DFT results

When TlHSeO4 (P21/m) is calculated with r2SCAN shifted to the HSE06 gap, the long-wavelength index of refraction is 1.82, the ε_∞ is 3.31, the optical constant n at 589 nm is 1.85, the zero-frequency electronic birefringence Δn(0) is 0.104, the Δn(589 nm) is 0.109 and the Abbe's number is 34.
When In6S7 (hexaindium heptasulfide) (P21/m) is calculated with r2SCAN shifted to the HSE06 gap, the long-wavelength index of refraction is 2.90, the ε_∞ is 8.40, the optical constant n at 589 nm is 3.29, the zero-frequency electronic birefringence Δn(0) is 0.076, the Δn(589 nm) is 0.233 and the threshold energy for direct absorption of 1 per micrometer is 1.19 eV.
We ran r2SCAN shifted to the HSE06 gap on Tl2PaTaO6 (Fm-3m) and found that its long-wavelength index of refraction is 2.35, its ε_∞ is 5.50, its optical constant n at 589 nm is 2.43, its Abbe's number is 21, its threshold energy for direct absorption of 1 per micrometer is 3.56 eV and its computed optical absorption onset relative to E_g is 0.41 eV.
We ran r2SCAN shifted to the HSE06 gap on AgBiGe2O6 (C2/c) and found that its long-wavelength index of refraction is 2.00, its ε_∞ is 3.99, its optical constant n at 589 nm is 2.05, its zero-frequency electronic birefringence Δn(0) is 0.018, its Δn(589 nm) is 0.021 and its Abbe's number is 24.
When Rb3La2NpTe6 (C2/m) is calculated with r2SCAN+rVV10 shifted to the HSE06 gap, the long-wavelength index of refraction is 2.37, the ε_∞ is 5.62, the optical constant n at 589 nm is 2.62, the zero-frequency electronic birefringence Δn(0) is 0.183, the Δn(589 nm) is 0.357 and the threshold energy for direct absorption of 1 per micrometer is 2.30 eV.
When Ba4PNI2 (P2/m) is calculated with r2SCAN+rVV10 shifted to the HSE06 gap, the long-wavelength index of refraction is 2.32, the ε_∞ is 5.38, the optical constant n at 589 nm is 2.62, the zero-frequency electronic birefringence Δn(0) is 0.029, the Δn(589 nm) is 0.062 and the threshold energy for direct absorption of 1 per micrometer is 1.98 eV.
When Zr3O3N2 (Cm) is calculated with r2SCAN shifted to the HSE06 gap, the long-wavelength index of refraction is 2.25, the ε_∞ is 5.07, the optical constant n at 589 nm is 2.33, the zero-frequency electronic birefringence Δn(0) is 0.051, the Δn(589 nm) is 0.062 and the Abbe's number is 23.
When Ag3NbS4 (Pmn21) is calculated with r2SCAN shifted to the HSE06 gap, the long-wavelength index of refraction is 2.77, the ε_∞ is 7.66, the optical constant n at 589 nm is 3.27, the zero-frequency electronic birefringence Δn(0) is 0.097, the Δn(589 nm) is 0.150 and the threshold energy for direct absorption of 1 per micrometer is 2.42 eV.